First-principles data

an N vacancy with added H near the interface of Si3N4 on the polar faces of Al0.25Ga0.75N, 1.4 Å into the Al0.25Ga0.75N from interface 1, the metal face, (0001), of Al0.25Ga0.75N against Si3N4 by hybrid DFT (HSE06) (remark: one site in one model; the passivant doesn't stay bonded at the defect; its depth differs with its charge; not checked against measurements) => E$_{b}$,H (positive if bound) w.r.t. interstitial H 5.8 Å into Al$_{0.25}$Ga$_{0.75}$N at E$_{F}$ = E$_{V}$(Al$_{0.25}$Ga$_{0.75}$N) -0.03 eV, E$_{b}$ (positive = bound) vs. H_i at 5.8 Å depth in Al$_{0.25}$Ga$_{0.75}$N, E$_{F}$ = (E$_{V}$ + E$_{C}$)/2 of Al$_{0.25}$Ga$_{0.75}$N 0.62 eV